First-principles data

tetragonal NiLa4Sb5 (P4/nmm)
functional: r2SCAN+rVV10
crystal density: 6.53 g/cc
formation energy ΔEcp relative to the most competing phases: 67 meV per atom
E_coh per atom: 4.78 eV atom⁻¹
density of states at the Fermi level: 0.30 per eV per atom

triclinic CoWO6B (P-1)
functional: r2SCAN+U
crystal density: 6.32 g/cc
formation energy ΔEcp relative to the most competing phases: 98 meV per atom

trigonal SnAlNi3 (P-3m1)
functional: r²SCAN
crystal density: 7.89 g/cc
formation energy ΔEcp relative to the most competing phases: 29 meV per atom
E_coh per atom: 4.53 eV atom⁻¹
density of states at the Fermi level: 0.49 per eV per atom

ZrWO5 (P-1)
functional: r2SCAN+rVV10
crystal density: 6.97 g/cc
formation energy ΔEcp relative to the most competing phases: 37 meV per atom
E_coh per atom: 7.01 eV atom⁻¹

monoclinic Ag2Y2CaO5 (C2/m)
functional: r²SCAN
crystal density: 5.35 g/cc
formation energy ΔEcp relative to the most competing phases: 9 meV per atom
E_coh per atom: 5.65 eV atom⁻¹

triclinic MoRuAu2O6 (P-1)
functional: r2SCAN+U
crystal density: 8.85 g/cc
formation energy ΔEcp relative to the most competing phases: 112 meV per atom
density of states at the Fermi level: 0.18 per eV per atom

Ga8As7N (F-43m)
functional: r²SCAN
crystal density: 5.39 g/cc
formation energy ΔEcp relative to the most competing phases: 135 meV per atom
E_coh per atom: 3.32 eV atom⁻¹
density of states at the Fermi level: 0.06 per eV per atom

trigonal Hf2NiO6 (P321)
functional: r2SCAN+U
crystal density: 8.54 g/cc
formation energy ΔEcp relative to the most competing phases: 115 meV per atom